First-principles data

Task: estimate the r2SCAN+rVV10 result for HfSnO3 (R-3).
Answer: centroid of the Hf-projected phonon DOS 158 cm⁻¹, centroid of the Sn-projected phonon DOS 135 cm⁻¹ and centroid of the O-projected phonon DOS 422 cm⁻¹

Task: estimate the r2SCAN meta-GGA result for orthorhombic KFe2S3 (Cmcm, #63).
Answer: centroid of the K-projected phonon DOS 75 cm⁻¹, centroid of the Fe-projected phonon DOS 212 cm⁻¹ and centroid of the S-projected phonon DOS 233 cm⁻¹

Q: What does r2SCAN+rVV10 give for tetragonal Cs2PtCl4 (P4/mmm, #123)?
A: The centroid of the Cs-projected phonon DOS is 58 cm⁻¹, the centroid of the Pt-projected phonon DOS is 109 cm⁻¹ and the centroid of the Cl-projected phonon DOS is 183 cm⁻¹.

Task: estimate the r2SCAN meta-GGA result for tetragonal CuHg2AlS4 (I-4, #82).
Answer: centroid of the Cu-projected phonon DOS 112 cm⁻¹, centroid of the Hg-projected phonon DOS 56 cm⁻¹, centroid of the Al-projected phonon DOS 321 cm⁻¹ and centroid of the S-projected phonon DOS 257 cm⁻¹

Q: What does r2SCAN meta-GGA give for C1b MnAuSn?
A: The centroid of the Mn-projected phonon DOS is 148 cm⁻¹, the centroid of the Au-projected phonon DOS is 96 cm⁻¹ and the centroid of the Sn-projected phonon DOS is 125 cm⁻¹.

Task: estimate the r2SCAN+U result for columbite-type NiV2O6 (Pbcn).
Answer: centroid of the Ni-projected phonon DOS 216 cm⁻¹, centroid of the V-projected phonon DOS 351 cm⁻¹ and centroid of the O-projected phonon DOS 462 cm⁻¹

Task: estimate the r2SCAN meta-GGA result for monoclinic Pb2O3 (P21/c, #14).
Answer: centroid of the Pb-projected phonon DOS 104 cm⁻¹ and centroid of the O-projected phonon DOS 346 cm⁻¹

Q: What does r2SCAN+U give for monoclinic AlCrW2O8 (P2/c, #13)?
A: The centroid of the Al-projected phonon DOS is 391 cm⁻¹, the centroid of the Cr-projected phonon DOS is 319 cm⁻¹, the centroid of the W-projected phonon DOS is 182 cm⁻¹ and the centroid of the O-projected phonon DOS is 491 cm⁻¹.

Q: What does r2SCAN+rVV10 give for SnSeS (C2/m)?
A: The centroid of the Sn-projected phonon DOS is 135 cm⁻¹, the centroid of the Se-projected phonon DOS is 145 cm⁻¹ and the centroid of the S-projected phonon DOS is 239 cm⁻¹.

Q: What does r2SCAN+U give for triclinic SrCo2(PO4)2 (P-1, #2)?
A: The centroid of the Sr-projected phonon DOS is 133 cm⁻¹, the centroid of the Co-projected phonon DOS is 208 cm⁻¹, the centroid of the P-projected phonon DOS is 640 cm⁻¹ and the centroid of the O-projected phonon DOS is 504 cm⁻¹.

Task: estimate the r2SCAN+rVV10 result for cubic CuSc5Te8 (F-43m, #216).
Answer: centroid of the Cu-projected phonon DOS 113 cm⁻¹, centroid of the Sc-projected phonon DOS 189 cm⁻¹ and centroid of the Te-projected phonon DOS 100 cm⁻¹

Task: estimate the r2SCAN+U result for monoclinic Ni2VO3(PO4) (Cm, #8).
Answer: centroid of the Ni-projected phonon DOS 193 cm⁻¹, centroid of the V-projected phonon DOS 410 cm⁻¹, centroid of the P-projected phonon DOS 635 cm⁻¹ and centroid of the O-projected phonon DOS 488 cm⁻¹